Relaxed structures from a DFT study of Mn substituting for Al at the coincidence interface of RuAl(110) with Ti(0001)

They can include metastable forms and reference structures, such as a clean host or a free molecule. Learned potentials proposed many of the starting structures, and made any amorphous part.

A periodic cell (Al59MnRu60Ti72, net moment 2.3 μB), relaxed in r2SCAN with the first 38 atoms held:
192
Lattice="8.9482 4.2182 0 -2.9827 12.6547 0 -0.1492 -0.9537 22.2344" pbc="T T T"
Ti 2.856 1.254 19.24
Ti 2.778 13.701 19.25
Ti -0.05 1.439 19.283
Ti -1.22 3.969 19.327
Ti 4.975 8.47 19.323
Ti 6.72 10.925 19.283
Ti 3.974 11.203 19.319
Ti 5.659 13.474 19.33
Ti 6.041 5.853 19.366
Ti 3.259 6.085 19.406
Ti 0.498 6.358 19.377
Ti 2.273 8.807 19.404
Ti -0.477 9.043 19.405
Ti 7.348 3.346 19.546
Ti 4.458 3.516 19.536
Ti 1.592 3.727 19.467
Ti 1.17 11.446 19.471
Ti -1.696 11.624 19.53
Ru 5.856 7.551 21.419
Ru 5.816 11.782 21.43
Ru -0.094 3.385 21.458
Ru 2.894 3.369 21.535
Ru -0.136 7.584 21.454
Ru 2.866 7.565 21.456
Ru -0.166 11.747 21.544
Ru 2.815 11.728 21.479
Ru -0.139 -0.886 21.566
Ru 5.859 3.344 21.566
Al 1.38 1.241 21.705
Al 4.337 1.221 21.696
Al -1.605 5.46 21.748
Al 4.301 13.88 21.736
Al 4.407 5.44 21.793
Al 7.379 5.45 21.752
Al 1.424 5.458 21.792
Al -1.681 9.682 21.786
Al 1.304 9.677 21.804
Al 4.324 9.673 21.759
Ru 0.036 2.194 1.523
Ru 3.003 2.183 1.506
Al 1.523 4.295 1.515
Al 4.504 4.289 1.536
Al 7.478 4.29 1.544
Ru 0.025 6.401 1.54
Ru 6.013 6.407 1.545
Al -1.486 8.506 1.496
Al 1.509 8.51 1.506
Al 4.503 8.512 1.494
Al 7.491 8.516 1.491
Ru 5.984 10.617 1.529
Al -1.481 12.729 1.539
Al 1.501 12.724 1.515
Al 4.479 12.721 1.493
Ru 2.988 14.826 1.515
Ru 5.96 14.827 1.541
Ru 3.021 6.402 1.56
Ru -0.002 10.613 1.564
Ru 2.998 10.614 1.553
Ru 0.016 0.067 3.633
Al 1.517 2.179 3.649
Al 4.487 2.177 3.647
Ru 0.024 4.296 3.621
Ru 3.007 4.292 3.632
Ru 5.987 4.283 3.632
Ru 0.012 8.496 3.619
Ru 3.005 8.499 3.619
Ru 5.99 8.51 3.609
Ru 0.015 12.719 3.628
Ru 2.995 12.717 3.619
Ru 5.975 12.719 3.611
Al -1.481 6.396 3.651
Al 1.514 6.397 3.67
Al 4.515 6.397 3.657
Al 7.488 6.399 3.661
Al -1.486 10.609 3.673
Al 1.503 10.607 3.676
Al 4.491 10.611 3.67
Al 4.481 14.828 3.658
Al 1.521 4.293 5.727
Al 4.503 4.287 5.735
Al 7.469 4.288 5.742
Al -1.482 8.504 5.717
Al 1.507 8.501 5.723
Al 4.5 8.508 5.713
Al 7.482 8.506 5.712
Al -1.486 12.722 5.731
Al 1.498 12.718 5.719
Al 4.489 12.717 5.718
Ru 0.019 2.184 5.761
Ru 3.002 2.182 5.759
Ru 0.027 6.399 5.786
Ru 3 6.4 5.786
Ru 5.979 6.398 5.761
Ru 0.008 10.605 5.781
Ru 2.997 10.604 5.781
Ru 5.994 10.614 5.768
Ru 2.998 14.829 5.757
Ru 5.975 14.83 5.767
Al 1.509 2.171 7.843
Al 4.492 2.162 7.848
Ru 0.043 4.296 7.832
Ru 0.013 8.504 7.846
Ru 3.002 8.503 7.838
Ru 5.997 8.502 7.825
Ru -0.006 12.71 7.846
Ru 2.981 12.711 7.828
Ru 5.982 12.725 7.842
Ru 0 0.058 7.873
Ru 3.015 4.295 7.857
Ru 5.978 4.279 7.882
Al -1.461 6.395 7.888
Mn 1.522 6.401 7.886
Al 4.494 6.396 7.886
Al 7.471 6.381 7.854
Al -1.497 10.619 7.895
Al 1.496 10.606 7.9
Al 4.505 10.62 7.885
Al 4.48 14.825 7.87
Al 4.543 8.49 9.826
Al 7.53 8.476 9.822
Al 1.451 12.725 9.836
Al 4.429 12.712 9.825
Al 1.561 4.287 9.863
Al 4.506 4.289 9.915
Al 7.462 4.274 9.921
Al -1.499 8.487 9.864
Al 1.509 8.476 9.865
Al -1.518 12.715 9.882
Ru 2.987 2.172 10.048
Ru 0.034 2.185 10.054
Ru 6.018 6.424 10.1
Ru 2.963 14.803 10.078
Ru 5.946 14.779 10.149
Ru 0.012 6.358 10.176
Ru 3.033 6.423 10.165
Ru -0.007 10.606 10.201
Ru 2.987 10.604 10.171
Ru 5.987 10.585 10.162
Ti 4.401 2.039 12.079
Ti 1.515 2.2 12.07
Ti 7.585 6.58 12.1
Ti 4.299 14.493 12.133
Ti 4.736 6.784 12.205
Ti 6.397 9.182 12.209
Ti 3.663 9.439 12.236
Ti 5.424 11.888 12.228
Ti 2.652 12.139 12.216
Ti 0.243 4.748 12.261
Ti 1.947 7.033 12.331
Ti -0.786 7.324 12.314
Ti 0.958 9.781 12.305
Ti -1.821 10.038 12.27
Ti -0.148 12.362 12.271
Ti -0.038 -0.104 12.351
Ti 6.002 4.305 12.381
Ti 3.101 4.529 12.353
Ti 2.897 1.307 14.51
Ti 0.063 1.529 14.531
Ti 5.563 13.472 14.533
Ti 2.75 13.728 14.5
Ti 7.397 3.38 14.639
Ti 4.535 3.603 14.64
Ti 1.688 3.818 14.608
Ti -1.132 4.044 14.573
Ti 6.194 5.953 14.57
Ti 3.381 6.156 14.628
Ti 0.565 6.365 14.643
Ti 5.021 8.479 14.592
Ti 2.226 8.717 14.621
Ti -0.571 8.977 14.59
Ti 6.689 10.84 14.584
Ti 3.895 11.098 14.554
Ti 1.105 11.364 14.611
Ti -1.689 11.6 14.635
Ti 4.339 1.964 16.975
Ti 1.476 2.186 16.985
Ti 7.592 6.622 16.989
Ti 4.805 6.868 17.027
Ti -0.781 7.395 17.018
Ti 6.482 9.259 17.015
Ti 3.684 9.515 17.002
Ti 0.89 9.747 17.041
Ti -1.912 9.957 17.036
Ti 5.337 11.856 16.974
Ti 2.522 12.061 17.011
Ti 4.21 14.4 16.999
Ti -0.129 -0.183 17.095
Ti 5.98 4.26 17.115
Ti 3.149 4.499 17.117
Ti 0.344 4.764 17.075
Ti 2.015 7.138 17.069
Ti -0.289 12.263 17.064

A periodic cell (Al59MnRu60Ti72, net moment 2.3 μB), relaxed in r2SCAN with the first 38 atoms held:
192
Lattice="8.9482 4.2182 0 -2.9827 12.6547 0 -0.1492 -0.9537 22.2344" pbc="T T T"
Ti 2.856 1.254 19.24
Ti 2.778 13.701 19.25
Ti -0.05 1.439 19.283
Ti -1.22 3.969 19.327
Ti 4.975 8.47 19.323
Ti 6.72 10.925 19.283
Ti 3.974 11.203 19.319
Ti 5.659 13.474 19.33
Ti 6.041 5.853 19.366
Ti 3.259 6.085 19.406
Ti 0.498 6.358 19.377
Ti 2.273 8.807 19.404
Ti -0.477 9.043 19.405
Ti 7.348 3.346 19.546
Ti 4.458 3.516 19.536
Ti 1.592 3.727 19.467
Ti 1.17 11.446 19.471
Ti -1.696 11.624 19.53
Ru 5.856 7.551 21.419
Ru 5.816 11.782 21.43
Ru -0.094 3.385 21.458
Ru 2.894 3.369 21.535
Ru -0.136 7.584 21.454
Ru 2.866 7.565 21.456
Ru -0.166 11.747 21.544
Ru 2.815 11.728 21.479
Ru -0.139 -0.886 21.566
Ru 5.859 3.344 21.566
Al 1.38 1.241 21.705
Al 4.337 1.221 21.696
Al -1.605 5.46 21.748
Al 4.301 13.88 21.736
Al 4.407 5.44 21.793
Al 7.379 5.45 21.752
Al 1.424 5.458 21.792
Al -1.681 9.682 21.786
Al 1.304 9.677 21.804
Al 4.324 9.673 21.759
Ru 0.04 2.194 1.518
Ru 3.006 2.186 1.506
Al 1.525 4.299 1.512
Al 4.506 4.292 1.54
Al 7.479 4.292 1.545
Ru 0.022 6.404 1.536
Ru 6.011 6.41 1.547
Al -1.485 8.508 1.496
Al 1.511 8.512 1.503
Al 4.506 8.516 1.498
Al 7.492 8.517 1.491
Ru 5.987 10.618 1.534
Al -1.479 12.731 1.538
Al 1.503 12.727 1.516
Al 4.481 12.724 1.493
Ru 2.99 14.83 1.516
Ru 5.962 14.83 1.541
Ru 3.024 6.406 1.559
Ru -0.001 10.617 1.563
Ru 3 10.618 1.554
Ru 0.02 0.07 3.631
Al 1.521 2.184 3.648
Al 4.492 2.182 3.648
Ru 0.029 4.295 3.614
Ru 3.008 4.298 3.632
Ru 5.99 4.296 3.639
Al 7.503 6.402 3.643
Ru 0.015 8.508 3.613
Ru 3.005 8.505 3.618
Ru 5.996 8.508 3.616
Ru 0.018 12.725 3.627
Ru 3.001 12.724 3.62
Ru 5.979 12.722 3.614
Al -1.468 6.4 3.667
Al 1.504 6.403 3.652
Al 4.507 6.403 3.669
Al -1.484 10.615 3.672
Al 1.507 10.614 3.675
Al 4.497 10.614 3.671
Al 4.483 14.835 3.661
Al 1.521 4.293 5.724
Al 4.501 4.297 5.741
Al 7.478 4.291 5.738
Al -1.47 8.507 5.722
Al 1.508 8.514 5.716
Al 4.5 8.512 5.716
Al 7.5 8.517 5.712
Al -1.483 12.729 5.731
Al 1.501 12.729 5.718
Al 4.493 12.725 5.719
Ru 0.018 2.185 5.752
Ru 3.002 2.19 5.759
Ru 0.039 6.407 5.771
Ru 3.012 6.406 5.779
Ru 5.987 6.406 5.774
Ru 0.013 10.616 5.775
Ru 2.999 10.615 5.78
Ru 5.994 10.617 5.779
Ru 3.003 14.841 5.765
Ru 5.983 14.833 5.769
Al 1.504 2.172 7.842
Al 4.486 2.183 7.848
Ru 0.051 4.3 7.843
Ru 3.007 8.509 7.832
Ru 6.01 8.51 7.815
Ru -0.005 12.722 7.845
Ru 2.984 12.724 7.828
Ru 5.986 12.722 7.845
Ru 0 0.058 7.87
Ru 3.025 4.312 7.862
Ru 5.985 4.3 7.875
Al -1.442 6.413 7.889
Al 1.533 6.409 7.9
Mn 4.506 6.407 7.855
Al 7.487 6.4 7.857
Ru 0.029 8.517 7.857
Al -1.483 10.612 7.894
Al 1.494 10.628 7.898
Al 4.497 10.618 7.886
Al 4.493 14.82 7.872
Al 4.553 8.492 9.809
Al 7.542 8.493 9.828
Al 1.454 12.74 9.834
Al 4.435 12.721 9.826
Al 1.565 4.293 9.876
Al 4.511 4.311 9.918
Al 7.465 4.282 9.921
Al -1.489 8.496 9.868
Al 1.532 8.505 9.874
Al -1.516 12.725 9.875
Ru 2.987 2.183 10.05
Ru 0.038 2.192 10.064
Ru 6.031 6.428 10.084
Ru 2.968 14.814 10.072
Ru 0.04 6.385 10.194
Ru 3.039 6.444 10.152
Ru 0 10.623 10.206
Ru 2.993 10.618 10.164
Ru 5.995 10.59 10.159
Ru 5.953 14.788 10.152
Ti 4.402 2.033 12.076
Ti 1.515 2.197 12.079
Ti 7.579 6.579 12.104
Ti 4.289 14.485 12.134
Ti 4.713 6.76 12.159
Ti 6.372 9.165 12.207
Ti 3.632 9.41 12.216
Ti 5.399 11.861 12.229
Ti 2.636 12.126 12.216
Ti -0.038 -0.109 12.345
Ti 0.226 4.737 12.274
Ti 1.923 7.016 12.329
Ti -0.817 7.3 12.328
Ti 0.93 9.76 12.312
Ti -1.835 10.027 12.278
Ti -0.153 12.355 12.263
Ti 6 4.299 12.382
Ti 3.098 4.513 12.362
Ti 2.891 1.3 14.508
Ti 0.052 1.522 14.53
Ti 5.55 13.457 14.531
Ti 2.743 13.718 14.499
Ti 7.395 3.373 14.636
Ti 4.529 3.592 14.642
Ti 1.678 3.815 14.614
Ti -1.143 4.04 14.581
Ti 6.178 5.949 14.566
Ti 3.375 6.149 14.619
Ti 0.554 6.36 14.646
Ti 5.005 8.465 14.58
Ti 2.216 8.71 14.625
Ti -0.583 8.964 14.596
Ti 6.675 10.826 14.588
Ti 3.882 11.081 14.552
Ti 1.091 11.355 14.611
Ti -1.697 11.595 14.633
Ti 4.334 1.96 16.974
Ti 1.471 2.183 16.985
Ti 7.586 6.616 16.988
Ti 4.8 6.865 17.019
Ti -0.787 7.391 17.02
Ti 6.474 9.253 17.016
Ti 3.68 9.51 16.999
Ti 0.886 9.743 17.041
Ti -1.916 9.953 17.035
Ti 5.332 11.852 16.974
Ti 2.519 12.057 17.011
Ti 4.205 14.397 16.998
Ti -0.132 -0.187 17.095
Ti 5.976 4.257 17.113
Ti 3.146 4.496 17.117
Ti 0.338 4.76 17.078
Ti 2.01 7.132 17.067
Ti -0.293 12.259 17.064

A periodic cell (Al59MnRu60Ti72, net moment 2.2 μB), relaxed in r2SCAN with the first 38 atoms held:
192
Lattice="8.9482 4.2182 0 -2.9827 12.6547 0 -0.1492 -0.9537 22.2344" pbc="T T T"
Ti 2.856 1.254 19.24
Ti 2.778 13.701 19.25
Ti -0.05 1.439 19.283
Ti -1.22 3.969 19.327
Ti 4.975 8.47 19.323
Ti 6.72 10.925 19.283
Ti 3.974 11.203 19.319
Ti 5.659 13.474 19.33
Ti 6.041 5.853 19.366
Ti 3.259 6.085 19.406
Ti 0.498 6.358 19.377
Ti 2.273 8.807 19.404
Ti -0.477 9.043 19.405
Ti 7.348 3.346 19.546
Ti 4.458 3.516 19.536
Ti 1.592 3.727 19.467
Ti 1.17 11.446 19.471
Ti -1.696 11.624 19.53
Ru 5.856 7.551 21.419
Ru 5.816 11.782 21.43
Ru -0.094 3.385 21.458
Ru 2.894 3.369 21.535
Ru -0.136 7.584 21.454
Ru 2.866 7.565 21.456
Ru -0.166 11.747 21.544
Ru 2.815 11.728 21.479
Ru -0.139 -0.886 21.566
Ru 5.859 3.344 21.566
Al 1.38 1.241 21.705
Al 4.337 1.221 21.696
Al -1.605 5.46 21.748
Al 4.301 13.88 21.736
Al 4.407 5.44 21.793
Al 7.379 5.45 21.752
Al 1.424 5.458 21.792
Al -1.681 9.682 21.786
Al 1.304 9.677 21.804
Al 4.324 9.673 21.759
Ru 0.037 2.193 1.523
Ru 3.002 2.185 1.501
Al 1.524 4.298 1.512
Al 4.505 4.292 1.537
Al 7.478 4.293 1.548
Ru 0.025 6.404 1.54
Ru 6.011 6.409 1.549
Al -1.484 8.509 1.496
Al 1.511 8.513 1.502
Al 4.506 8.516 1.494
Al 7.493 8.518 1.492
Ru 5.988 10.621 1.534
Al -1.48 12.73 1.539
Al 1.503 12.727 1.516
Al 4.481 12.724 1.497
Ru 2.99 14.83 1.514
Ru 5.96 14.83 1.54
Ru 3.023 6.406 1.56
Ru 0.002 10.617 1.559
Ru 3.001 10.621 1.554
Ru 0.018 0.066 3.637
Al 1.519 2.182 3.648
Al 4.479 2.182 3.63
Ru 0.029 4.295 3.617
Ru 3.007 4.294 3.626
Ru 5.987 4.284 3.639
Ru 0.018 8.507 3.613
Ru 3.008 8.512 3.613
Ru 5.994 8.515 3.611
Ru 0.017 12.724 3.624
Ru 2.998 12.731 3.625
Ru 5.983 12.73 3.618
Al -1.468 6.402 3.667
Al 1.516 6.403 3.668
Al 4.509 6.402 3.673
Al 7.491 6.402 3.663
Al -1.473 10.616 3.657
Al 1.507 10.617 3.676
Al 4.496 10.62 3.671
Al 4.485 14.834 3.659
Al 1.528 4.296 5.727
Al 4.498 4.298 5.737
Al 7.475 4.293 5.744
Al -1.468 8.511 5.718
Al 1.51 8.518 5.72
Al 4.5 8.518 5.714
Al 7.495 8.515 5.713
Al -1.477 12.732 5.728
Al 1.495 12.727 5.716
Al 4.493 12.731 5.721
Ru 0.03 2.183 5.761
Ru 3.014 2.188 5.751
Ru 0.031 6.408 5.773
Ru 3.007 6.41 5.769
Ru 5.991 6.405 5.769
Ru 0.005 10.617 5.774
Ru 2.999 10.626 5.781
Ru 5.993 10.627 5.778
Ru 3.007 14.84 5.771
Ru 5.977 14.837 5.781
Al 1.527 2.194 7.843
Ru 0.053 4.299 7.843
Ru 3.002 8.517 7.84
Ru 6.008 8.514 7.822
Ru -0.002 12.721 7.844
Ru 2.981 12.729 7.82
Ru 5.983 12.729 7.836
Ru 0.005 0.055 7.865
Al 4.491 2.186 7.854
Ru 3.031 4.309 7.87
Ru 5.994 4.288 7.876
Al -1.448 6.391 7.892
Al 1.529 6.408 7.896
Al 4.498 6.419 7.876
Al 7.493 6.402 7.851
Ru 0.014 8.506 7.857
Al -1.487 10.612 7.899
Al 1.488 10.605 7.897
Al 4.496 10.618 7.886
Mn 4.484 14.831 7.853
Al 4.553 8.504 9.819
Al 7.543 8.492 9.829
Al 1.453 12.739 9.832
Al 4.435 12.734 9.815
Al 1.568 4.296 9.877
Al 4.513 4.307 9.922
Al 7.468 4.276 9.918
Al -1.493 8.496 9.87
Al 1.526 8.506 9.872
Al -1.514 12.728 9.875
Ru 0.043 2.191 10.053
Ru 2.991 2.182 10.062
Ru 6.028 6.434 10.077
Ru 2.965 14.82 10.076
Ru 5.958 14.794 10.146
Ru 0.04 6.384 10.193
Ru 3.045 6.452 10.155
Ru -0.001 10.623 10.209
Ru 2.991 10.623 10.166
Ru 5.991 10.594 10.159
Ti 4.397 2.03 12.092
Ti 1.507 2.198 12.08
Ti 7.572 6.574 12.088
Ti 4.293 14.488 12.124
Ti 4.714 6.761 12.163
Ti 6.371 9.168 12.209
Ti 3.633 9.416 12.22
Ti 5.398 11.868 12.225
Ti 2.636 12.13 12.214
Ti -0.04 -0.112 12.348
Ti 0.223 4.732 12.273
Ti 1.92 7.014 12.32
Ti -0.819 7.301 12.328
Ti 0.93 9.758 12.313
Ti -1.837 10.025 12.287
Ti -0.156 12.351 12.262
Ti 5.998 4.292 12.382
Ti 3.095 4.508 12.364
Ti 2.888 1.298 14.509
Ti 0.048 1.522 14.527
Ti 5.548 13.458 14.535
Ti 2.746 13.719 14.501
Ti 7.392 3.37 14.637
Ti 4.527 3.595 14.647
Ti 1.679 3.813 14.617
Ti -1.144 4.036 14.577
Ti 6.179 5.948 14.559
Ti 3.371 6.149 14.617
Ti 0.551 6.358 14.643
Ti 5.003 8.465 14.582
Ti 2.214 8.706 14.624
Ti -0.584 8.964 14.598
Ti 6.673 10.827 14.587
Ti 3.881 11.082 14.551
Ti 1.092 11.357 14.609
Ti -1.696 11.595 14.638
Ti 4.334 1.96 16.976
Ti 1.471 2.181 16.985
Ti 7.586 6.616 16.985
Ti 4.799 6.863 17.019
Ti -0.787 7.389 17.021
Ti 6.474 9.253 17.016
Ti 3.68 9.509 17
Ti 0.887 9.743 17.041
Ti -1.917 9.953 17.037
Ti 5.332 11.851 16.974
Ti 2.518 12.057 17.011
Ti 4.204 14.396 16.996
Ti -0.132 -0.187 17.096
Ti 5.977 4.257 17.114
Ti 3.144 4.496 17.119
Ti 0.337 4.759 17.077
Ti 2.009 7.132 17.066
Ti -0.292 12.259 17.064

A periodic cell (Al59MnRu60Ti72, net moment 2.3 μB), relaxed in r2SCAN with the first 38 atoms held:
192
Lattice="8.9482 4.2182 0 -2.9827 12.6547 0 -0.1492 -0.9537 22.2344" pbc="T T T"
Ti 2.856 1.254 19.24
Ti 2.778 13.701 19.25
Ti -0.05 1.439 19.283
Ti -1.22 3.969 19.327
Ti 4.975 8.47 19.323
Ti 6.72 10.925 19.283
Ti 3.974 11.203 19.319
Ti 5.659 13.474 19.33
Ti 6.041 5.853 19.366
Ti 3.259 6.085 19.406
Ti 0.498 6.358 19.377
Ti 2.273 8.807 19.404
Ti -0.477 9.043 19.405
Ti 7.348 3.346 19.546
Ti 4.458 3.516 19.536
Ti 1.592 3.727 19.467
Ti 1.17 11.446 19.471
Ti -1.696 11.624 19.53
Ru 5.856 7.551 21.419
Ru 5.816 11.782 21.43
Ru -0.094 3.385 21.458
Ru 2.894 3.369 21.535
Ru -0.136 7.584 21.454
Ru 2.866 7.565 21.456
Ru -0.166 11.747 21.544
Ru 2.815 11.728 21.479
Ru -0.139 -0.886 21.566
Ru 5.859 3.344 21.566
Al 1.38 1.241 21.705
Al 4.337 1.221 21.696
Al -1.605 5.46 21.748
Al 4.301 13.88 21.736
Al 4.407 5.44 21.793
Al 7.379 5.45 21.752
Al 1.424 5.458 21.792
Al -1.681 9.682 21.786
Al 1.304 9.677 21.804
Al 4.324 9.673 21.759
Ru 0.038 2.193 1.523
Ru 3.005 2.183 1.506
Al 1.525 4.297 1.513
Al 4.505 4.292 1.536
Al 7.479 4.293 1.545
Ru 0.026 6.404 1.541
Ru 6.012 6.41 1.548
Al -1.484 8.509 1.5
Al 1.511 8.512 1.502
Al 4.507 8.516 1.493
Al 7.493 8.518 1.491
Ru 3.003 10.618 1.549
Ru 5.989 10.621 1.534
Al -1.48 12.731 1.542
Al 1.503 12.725 1.516
Al 4.483 12.725 1.493
Ru 2.987 14.829 1.512
Ru 5.963 14.83 1.541
Ru 3.024 6.405 1.56
Ru -0.001 10.616 1.563
Ru 0.018 0.066 3.638
Al 1.521 2.182 3.649
Al 4.492 2.18 3.648
Ru 0.03 4.294 3.617
Ru 3.009 4.291 3.628
Ru 5.987 4.291 3.632
Ru 0.02 8.513 3.619
Ru 3.01 8.51 3.611
Ru 5.997 8.515 3.611
Ru 0.019 12.718 3.631
Ru 3.001 12.723 3.617
Ru 5.98 12.73 3.619
Al 4.474 14.835 3.645
Al -1.465 6.404 3.667
Al 1.516 6.404 3.669
Al 4.508 6.403 3.67
Al 7.493 6.401 3.662
Al -1.484 10.615 3.675
Al 1.518 10.615 3.66
Al 4.499 10.617 3.67
Al 1.528 4.296 5.727
Al 4.505 4.294 5.741
Al 7.471 4.296 5.737
Al -1.47 8.516 5.725
Al 1.519 8.514 5.714
Al 4.501 8.519 5.713
Al 7.495 8.518 5.714
Al -1.479 12.725 5.732
Al 1.509 12.731 5.716
Al 4.489 12.727 5.717
Ru 0.027 2.184 5.762
Ru 3.009 2.182 5.759
Ru 0.033 6.411 5.778
Ru 3.012 6.406 5.768
Ru 5.992 6.41 5.762
Ru 0.013 10.617 5.79
Ru 2.995 10.62 5.771
Ru 5.992 10.629 5.778
Ru 3.011 14.84 5.757
Ru 5.987 14.836 5.786
Al 1.52 2.186 7.843
Ru 0.05 4.302 7.844
Ru 0.027 8.509 7.845
Ru 3.002 8.505 7.838
Ru 6.007 8.519 7.823
Ru 0 12.716 7.838
Ru 2.988 12.727 7.828
Ru 5.982 12.727 7.84
Ru 0.013 0.062 7.86
Al 4.502 2.196 7.851
Ru 3.028 4.301 7.871
Ru 6 4.299 7.883
Al -1.454 6.404 7.892
Al 1.54 6.392 7.898
Al 4.508 6.406 7.875
Al 7.484 6.415 7.851
Mn -1.48 10.61 7.883
Al 1.502 10.615 7.897
Al 4.483 10.607 7.884
Al 4.493 14.835 7.881
Al 4.555 8.506 9.819
Al 7.542 8.499 9.831
Al 1.461 12.746 9.83
Al 4.436 12.725 9.829
Al 1.567 4.296 9.881
Al 4.514 4.306 9.921
Al 7.472 4.288 9.919
Al -1.476 8.517 9.859
Al 1.531 8.504 9.868
Al -1.514 12.72 9.867
Ru 0.04 2.193 10.05
Ru 2.993 2.18 10.052
Ru 6.03 6.438 10.085
Ru 2.974 14.816 10.092
Ru 0.042 6.391 10.187
Ru 3.047 6.45 10.156
Ru 0.022 10.638 10.191
Ru 2.993 10.617 10.17
Ru 5.993 10.604 10.16
Ru 5.958 14.798 10.156
Ti 4.392 2.027 12.088
Ti 1.508 2.196 12.07
Ti 7.573 6.571 12.088
Ti 4.709 6.759 12.165
Ti 6.364 9.163 12.209
Ti 3.615 9.402 12.223
Ti 5.384 11.848 12.238
Ti 2.621 12.117 12.218
Ti 4.278 14.471 12.161
Ti -0.045 -0.118 12.344
Ti 0.222 4.727 12.279
Ti 1.91 7.007 12.32
Ti -0.836 7.282 12.323
Ti 0.909 9.741 12.303
Ti -1.85 10.019 12.282
Ti -0.167 12.341 12.259
Ti 5.999 4.289 12.381
Ti 3.095 4.504 12.364
Ti 2.881 1.291 14.507
Ti 0.047 1.518 14.524
Ti 5.547 13.449 14.538
Ti 2.733 13.709 14.505
Ti 7.389 3.368 14.64
Ti 4.527 3.589 14.643
Ti 1.677 3.807 14.615
Ti -1.151 4.031 14.577
Ti 6.174 5.942 14.561
Ti 3.365 6.145 14.617
Ti 0.547 6.354 14.643
Ti 4.998 8.464 14.583
Ti 2.207 8.701 14.625
Ti -0.591 8.953 14.597
Ti 6.671 10.818 14.591
Ti 3.874 11.077 14.556
Ti 1.084 11.348 14.609
Ti -1.704 11.585 14.634
Ti 4.331 1.959 16.976
Ti 1.469 2.18 16.985
Ti 7.585 6.613 16.986
Ti 4.797 6.862 17.019
Ti -0.788 7.387 17.021
Ti 6.471 9.25 17.017
Ti 3.678 9.507 17.001
Ti 0.883 9.741 17.039
Ti -1.918 9.95 17.036
Ti 5.33 11.849 16.976
Ti 2.515 12.055 17.011
Ti 4.203 14.395 17.002
Ti -0.133 -0.189 17.095
Ti 5.975 4.255 17.114
Ti 3.145 4.494 17.118
Ti 0.335 4.757 17.078
Ti 2.007 7.129 17.067
Ti -0.294 12.258 17.063
